First-principles data

triclinic Ba1 Bi2 F12 (P1, triclinic) / r2SCAN and r2SCAN+rVV10 (remark: signs depend on the cell's orientation) / Pockels coefficient (r32) 0.80 pm/V / Pockels coefficient (r31) 0.73 pm/V / Pockels coefficient (r62) 0.62 pm/V / Pockels coefficient (r52) -0.29 pm/V / Pockels coefficient (r43) -0.07 pm/V / Pockels coefficient (r41) 0.02 pm/V
monoclinic O5 Ta2 (Cm, monoclinic) / r²SCAN (remark: signs depend on the cell's orientation) / Pockels coefficient (r33) -1.83 pm/V / Pockels coefficient (r11) -1.69 pm/V / Pockels coefficient (r51) -1.45 pm/V / Pockels coefficient (r62) 1.17 pm/V / Pockels coefficient (r13) -0.99 pm/V / Pockels coefficient (r21) -0.92 pm/V
trigonal C1 Mg1 O3 (P321, trigonal) / r²SCAN (remark: signs depend on the cell's orientation) / Pockels coefficient (r11) -0.45 pm/V / Pockels coefficient (r41) 0.34 pm/V
Cu2GaBSe4 (I-4) / r²SCAN (remark: signs depend on the cell's orientation) / Pockels coefficient (r51) 2.11 pm/V / Pockels coefficient (r41) 1.96 pm/V / Pockels coefficient (r13) 1.94 pm/V / Pockels coefficient (r63) 1.24 pm/V
monoclinic Ca1 O12 Sn4 Sr3 (Pm, monoclinic) / r²SCAN (remark: signs depend on the cell's orientation) / Pockels coefficient (r62) 0.25 pm/V / Pockels coefficient (r11) -0.23 pm/V / Pockels coefficient (r42) 0.23 pm/V / Pockels coefficient (r21) 0.15 pm/V / Pockels coefficient (r51) 0.15 pm/V / Pockels coefficient (r13) 0.14 pm/V
cubic Cs3 O3 Sb1 (P213, cubic) / r2SCAN and r2SCAN+rVV10 (remark: signs depend on the cell's orientation) / Pockels coefficient (r41) -0.10 pm/V
monoclinic Ba1 O3 Sn2 (C2, monoclinic) / r²SCAN (remark: signs depend on the cell's orientation) / Pockels coefficient (r52) 0.73 pm/V / Pockels coefficient (r43) 0.00 pm/V
rhombohedral As1 Hg1 P1 (R3m, rhombohedral) / r2SCAN and r2SCAN+rVV10 (remark: signs depend on the cell's orientation) / Pockels coefficient (r33) -1.38 pm/V / Pockels coefficient (r51) -1.31 pm/V / Pockels coefficient (r22) 0.98 pm/V / Pockels coefficient (r13) -0.78 pm/V
monoclinic Ge1 Na2 O4 Zn1 (Pc, monoclinic) / r²SCAN (remark: signs depend on the cell's orientation) / Pockels coefficient (r11) 0.85 pm/V / Pockels coefficient (r31) -0.48 pm/V / Pockels coefficient (r53) -0.33 pm/V / Pockels coefficient (r62) -0.18 pm/V / Pockels coefficient (r13) 0.14 pm/V / Pockels coefficient (r42) -0.13 pm/V
wurtz-stannite Li2CdGeS4 / r²SCAN (remark: signs depend on the cell's orientation) / Pockels coefficient (r33) -1.97 pm/V / Pockels coefficient (r23) 1.36 pm/V / Pockels coefficient (r51) 1.02 pm/V / Pockels coefficient (r42) 0.86 pm/V / Pockels coefficient (r13) 0.81 pm/V
Ag2Al2TeS3 (C2) / r²SCAN (remark: signs depend on the cell's orientation) / Pockels coefficient (r32) 2.29 pm/V / Pockels coefficient (r43) 2.05 pm/V / Pockels coefficient (r52) 1.76 pm/V / Pockels coefficient (r41) 1.55 pm/V / Pockels coefficient (r63) 1.47 pm/V / Pockels coefficient (r22) 1.03 pm/V
monoclinic Ca4 O9 P2 (P21, monoclinic) / r²SCAN (remark: signs depend on the cell's orientation) / Pockels coefficient (r32) 0.01 pm/V / Pockels coefficient (r52) -0.01 pm/V
hexagonal Cs2 O6 S2 (P63mc, hexagonal) / r²SCAN (remark: signs depend on the cell's orientation) / Pockels coefficient (r13) -1.43 pm/V / Pockels coefficient (r51) -0.43 pm/V / Pockels coefficient (r33) 0.40 pm/V
BaSi7P10 (P1) / r²SCAN (remark: signs depend on the cell's orientation) / Pockels coefficient (r41) 0.80 pm/V / Pockels coefficient (r22) 0.80 pm/V / Pockels coefficient (r12) 0.54 pm/V / Pockels coefficient (r53) -0.52 pm/V / Pockels coefficient (r31) -0.08 pm/V / Pockels coefficient (r61) 0.06 pm/V
Ag2Nb4O11 (Cc) / r²SCAN (remark: signs depend on the cell's orientation) / Pockels coefficient (r53) 4.47 pm/V / Pockels coefficient (r51) 2.79 pm/V / Pockels coefficient (r13) -2.75 pm/V / Pockels coefficient (r21) 0.71 pm/V
sulvanite-type Cu3TaSe4 (P-43m, cubic) / r²SCAN (remark: signs depend on the cell's orientation) / Pockels coefficient (r41) 0.68 pm/V
triclinic P1 S1 Sb1 (P1, triclinic) / r2SCAN and r2SCAN+rVV10 (remark: signs depend on the cell's orientation) / Pockels coefficient (r63) 1.99 pm/V / Pockels coefficient (r53) -1.68 pm/V / Pockels coefficient (r13) -1.37 pm/V / Pockels coefficient (r52) 1.37 pm/V / Pockels coefficient (r31) -0.77 pm/V / Pockels coefficient (r43) 0.39 pm/V
rhombohedral Mo1 Se1 Te1 (R3m, rhombohedral) / r2SCAN and r2SCAN+rVV10 (remark: signs depend on the cell's orientation) / Pockels coefficient (r33) -2.61 pm/V / Pockels coefficient (r13) -0.07 pm/V / Pockels coefficient (r22) -0.04 pm/V / Pockels coefficient (r51) 0.03 pm/V
Sr2LaNbN4 (Pmn21) / r²SCAN (remark: signs depend on the cell's orientation) / Pockels coefficient (r33) 7.45 pm/V / Pockels coefficient (r23) -3.38 pm/V / Pockels coefficient (r13) -2.91 pm/V / Pockels coefficient (r42) -1.51 pm/V / Pockels coefficient (r51) -1.38 pm/V
trigonal O9 Pb3 Ti1 Zr2 (P3m1, trigonal) / r²SCAN (remark: signs depend on the cell's orientation) / Pockels coefficient (r33) -13.6 pm/V / Pockels coefficient (r51) -11.2 pm/V / Pockels coefficient (r22) 7.46 pm/V / Pockels coefficient (r13) -5.04 pm/V
orthorhombic Ba1 Cu2 Se4 Sn1 (Ama2, orthorhombic) / r2SCAN and r2SCAN+rVV10 (remark: signs depend on the cell's orientation) / Pockels coefficient (r33) -2.25 pm/V / Pockels coefficient (r51) 1.94 pm/V / Pockels coefficient (r23) -1.75 pm/V / Pockels coefficient (r42) -1.26 pm/V / Pockels coefficient (r13) 0.88 pm/V
MgInAlSe4 (I-4) / r2SCAN and r2SCAN+rVV10 (remark: signs depend on the cell's orientation) / Pockels coefficient (r41) -3.39 pm/V / Pockels coefficient (r63) -2.64 pm/V / Pockels coefficient (r51) -0.29 pm/V / Pockels coefficient (r13) -0.01 pm/V
monoclinic ordered Sn0.75Ge0.25Se (Pm, monoclinic) / r2SCAN and r2SCAN+rVV10 (remark: signs depend on the cell's orientation) / Pockels coefficient (r42) -0.62 pm/V / Pockels coefficient (r53) -0.42 pm/V / Pockels coefficient (r13) -0.35 pm/V / Pockels coefficient (r21) -0.25 pm/V
C4H12AgNS5 (Cc) / r2SCAN and r2SCAN+rVV10 (remark: signs depend on the cell's orientation) / Pockels coefficient (r42) 0.60 pm/V / Pockels coefficient (r51) -0.47 pm/V / Pockels coefficient (r13) -0.38 pm/V / Pockels coefficient (r62) -0.10 pm/V